Calculated properties

| compound | symmetry | case | functional | remark | result |
|---|---|---|---|---|---|
| Nb2TiMoC4 | I-4m2, #119 | (100) facet, film 11.0 angstroms in thickness | r2SCAN | - | DOS within ~0.2 eV of E_F 0.407 states/eV per atom |
| Mn2Ga2Ge | P-3m1, #164 | (10-10) facet, film 10.6 angstroms in thickness | r2SCAN | - | DOS within ~0.2 eV of E_F 0.475 states/eV per atom; spin polarisation of the electronic states near the Fermi level -23.44 %; highest spin magnetic moment among all atomic sites 3.935 μB |
| Ir2Al8Ge | C2/m, #12 | (010) facet, film 21.4 angstroms in thickness | r2SCAN+SOC | - | DOS within ~0.2 eV of E_F 0.281 states/eV per atom |
| Mg5Zn | R32, #155 | (10-10) facet, film 6.2 angstroms in thickness | r2SCAN | - | DOS within ~0.2 eV of E_F 0.393 states/eV per atom |
| SrPdCuAsSb | P4/nmm | (100) surface, 9.0 Å film | HSE06 | doubtful | DOS within ~0.2 eV of E_F 0.273 states/eV per atom |
| Mo2CSi | P-6m2, #187 | - | LDA | - | DOS within ~0.2 eV of E_F 0.399 states/eV per atom; average Fermi velocity 4.167 10⁵ m/s |
| RuRh2Co2Al5 | Cm | (010) surface, 4.1 Å film | GAM | - | DOS within ~0.2 eV of E_F 0.804 states/eV per atom; spin polarisation of the electronic states near the Fermi level -33.20 %; highest spin magnetic moment among all atomic sites 1.486 μB |
| Sc2RuIn | P4/mmm | (110) surface, 9.2 Å film | AM05 | - | DOS within ~0.2 eV of E_F 0.786 states/eV per atom |
| Ti5Ru6As | - | (001)-oriented slab, thickness t ≈ 13 Å (ordered-cell indices) | SG4 | - | DOS within ~0.2 eV of E_F 0.645 states/eV per atom |
| Fe2Co2Al7 | C2/m, #12 | (010) facet, film 3.7 angstroms in thickness | HSE06 | - | DOS within ~0.2 eV of E_F 0.318 states/eV per atom; spin polarisation of the electronic states near the Fermi level 10.22 %; highest spin magnetic moment among all atomic sites 2.665 μB |
| La2Pd2Ge | - | (100)-oriented slab, about 11 Å thick, orientation given in the ordered crystal's axes, with yttrium in place of the outermost lanthanum | SOGGA | - | DOS within ~0.2 eV of E_F 0.581 states/eV per atom |
| RhPt | - | (10-11) film, about 9 Å thick ({533} on the underlying cubic axes), with Ag for the outermost Pt | r2SCAN | - | DOS within ~0.2 eV of E_F 1.492 states/eV per atom |